crystal & system & method & remark & result \\
\hline
bare (0001) face of ruthenium & reaction Hf(NMe2)4 → Hf(NMe2)3* + NMe2* (Hf(NMe2)4 = tetrakis(dimethylamido)hafnium) at a full inhibitor layer of butyltrihydroxysilane (bound by Si(nBu)(OH)3 → SiC4H11O3* + ½ H2; 5.1 per nm²), less one molecule per cell,, supercell area of 1.57 nm² & rev-vdW-DF2//r2SCAN+rVV10 & not checked against measurements; from a constrained structure, not a true saddle; the reference layer relaxed to a lower form & transition-state energy (relative to the separated reactants) 3.84 eV; activation barrier (from the adsorbed state) 4.37 eV; shift of the transition-state energy by the inhibitor (inhibited less uninhibited surface, each at its best site) 6.40 eV \\
bare (110) face of tungsten & reaction Mo(cht)(CO)3 → C10H7MoO3* + H* (by C-H scission; Mo(cht)(CO)3 = tricarbonyl(cycloheptatriene)molybdenum) at a full inhibitor layer of butanethiol (bound by BuSH → C4H9S* + ½ H2; 6.1 per nm²), supercell area of 1.48 nm² & optB88-vdW//r2SCAN+rVV10 & not checked against measurements; from a constrained structure, not a true saddle; the inhibitors move aside, over an unknown barrier & transition-state energy (relative to the separated reactants) 7.29 eV; shift of the transition-state energy by the inhibitor (inhibited less uninhibited surface, each at its best site) 12.01 eV \\
amorphous SiO2 with 4.1 OH per nm² & reaction O-H* + Cu(dmap)2 → O-Cu(dmap)* + Hdmap (Cu(dmap)2 = bis(1-dimethylamino-2-propoxo)copper) at a full inhibitor layer of (dimethylamino)trimethylsilane (bound by SiMe3(NMe2) + H* → SiC3H9* + C2H7N; 2.8 per nm²), 1.45 nm² cell & optB88-vdW//r2SCAN+rVV10 & not checked against measurements; one patch of a glass that a learned potential made; the slab has a lower form & transition-state energy (relative to the separated reactants) 0.86 eV; reaction energy (from the separated reactants to the adsorbed products) 0.65 eV; reaction energy (from the separated reactants to the separated products) 1.16 eV \\
bare (110) face of molybdenum & reaction MoF6 → MoF4* + F* + F* at a full inhibitor layer of (dimethylamino)trimethylsilane (bound by SiMe3(NMe2) → SiC5H14N* + ½ H2; 2.0 per nm²), supercell area of 1.54 nm² & optB88-vdW//r2SCAN+rVV10 & not checked against measurements; other bonds change too; the inhibitors move aside, over an unknown barrier & transition-state energy (relative to the separated reactants) -3.11 eV; reaction energy (from the separated reactants to the adsorbed products) -3.80 eV \\
bare (111) face of copper & reaction Ru(PhEt)(Et-chd) → Ru(PhEt)* + Et-chd* (Ru(PhEt)(Et-chd) = (1-ethyl-1,4-cyclohexadiene)(ethylbenzene)ruthenium) at a full inhibitor layer of acetylacetone (enol) (bound by Hacac → C5H7O2* + ½ H2; 2.7 per nm²), supercell area of 1.48 nm² & rev-vdW-DF2//r2SCAN+rVV10 & not checked against measurements; a spectator ligand has slipped on or left its metal; an unconfirmed saddle; the inhibitors move aside, over an unknown barrier & transition-state energy (relative to the separated reactants) 2.15 eV; activation barrier (from the adsorbed state) 2.80 eV; shift of the transition-state energy by the inhibitor (inhibited less uninhibited surface, each at its best site) 1.93 eV \\
OH-terminated monoclinic HfO$_{2}$($\bar{1}$11) (2.3 terminal and 2.3 bridging OH nm⁻²) & reaction O-H* + MoF6 → O-MoF5* + HF (with that O pulled off the surface), supercell area of 1.31 nm² & ωB97M-V//r2SCAN+rVV10 & r2SCAN+rVV10 missed its lab check on barriers; a lower path may exist & transition-state energy (relative to the separated reactants) -1.89 eV \\
TiN(111) ending in a complete oxygen layer at the would-be nitrogen sites, with every third O atom bonded to H & reaction O-[C6H11]* + Ru(EtCp)2 → O-Ru(EtCp)* + [C6H11]EtCp (Ru(EtCp)2 = bis(ethylcyclopentadienyl)ruthenium) at a full inhibitor layer of 3-hexyne (bound by hexyne + H* → C6H11*; 3.1 per nm²), supercell area of 1.62 nm² & r2SCAN+rVV10 & not checked against measurements; from a constrained structure, not a true saddle; other bonds change too & transition-state energy (relative to the separated reactants) 6.26 eV; activation barrier (from the adsorbed state) 6.90 eV \\
wz-CoO(0001) with 5.7 bridging OH nm⁻², as a model of the native oxide on cobalt & reaction O-[C3H9Si]* + Ru(EtCp)2 → O-Ru(EtCp)* + [C3H9Si]EtCp (Ru(EtCp)2 = bis(ethylcyclopentadienyl)ruthenium) at a full inhibitor layer of (dimethylamino)trimethylsilane (bound by SiMe3(NMe2) + H* → SiC3H9* + C2H7N; 2.8 per nm²), less one molecule per cell,, supercell area of 1.40 nm² & rev-vdW-DF2//r2SCAN+rVV10 & not checked against measurements; a higher saddle may lie on the way; from a constrained structure, not a true saddle; this method nearly closes the oxide's gap & transition-state energy (relative to the separated reactants) 2.95 eV; activation barrier (from the adsorbed state) 3.78 eV \\
a-Al$_{2}$O$_{3}$ at 7.2 OH nm⁻² with surface-bound O-Co(C$_{5}$H$_{5}$)* from the CoCp2 + O-H* ligand-exchange step with cyclopentadiene elimination & reaction Co(C5H5)* + H2 → CoH(C5H5)* + H* (with that H on an atom that held the fragment), supercell area of 1.11 nm² & optB88-vdW//r2SCAN+rVV10 & not checked against measurements; its electronic state is in doubt; one patch of a glass that a learned potential made; the precursor's own reaction is doubtful; the reference surface isn't in its lowest form; the slab has a lower form & transition-state energy (relative to the separated reactants) 0.29 eV \\
amorphous MoO$_{3}$ surface bearing 4.1 OH groups per square nanometer, a model of the native oxide on Mo metal & reaction Ru(EtCp)2 → C14H17Ru* + H* (by C-H scission; Ru(EtCp)2 = bis(ethylcyclopentadienyl)ruthenium) at a full inhibitor layer of aniline (bound by aniline + OH* → C6H6N* + H2O; 2.7 per nm²), supercell area of 1.46 nm² & optB88-vdW//r2SCAN+rVV10 & not checked against measurements; from a constrained structure, not a true saddle; one patch of a glass that a learned potential made & transition-state energy (relative to the separated reactants) 0.33 eV; activation barrier (from the adsorbed state) 1.61 eV; shift of the transition-state energy by the inhibitor (inhibited less uninhibited surface, each at its best site) 0.46 eV \\
bare CoSi$_{2}$(111) slab with a Si-Co-Si top trilayer & reaction Mo(CO)6 → Mo(CO)5* + CO*, supercell area of 1.10 nm² & RPBE//r2SCAN+rVV10 & r2SCAN+rVV10 missed its lab check on barriers; a higher saddle may lie on the way; other bonds change too & transition-state energy (relative to the separated reactants) 1.70 eV \\
OH- and H-passivated Si(100)-(2×1) with one of each on every dimer and the OH groups lined up on a single side of the row & reaction O-H* + Ru(tmm)(CO)3 → O-Ru(CO)3(tmm·H)* (Ru(tmm)(CO)3 = tricarbonyl(trimethylenemethane)ruthenium) at a full inhibitor layer of (dimethylamino)trimethylsilane (bound by SiMe3(NMe2) + H* → SiC3H9* + C2H7N; 3.4 per nm²), less one molecule per cell,, supercell area of 1.18 nm² & rev-vdW-DF2//r2SCAN+rVV10 & not checked against measurements & transition-state energy (relative to the separated reactants) 0.95 eV; activation barrier (from the adsorbed state) 1.65 eV; shift of the transition-state energy by the inhibitor (inhibited less uninhibited surface, each at its best site) 0.49 eV; reaction energy (from the separated reactants to the adsorbed products) 0.27 eV \\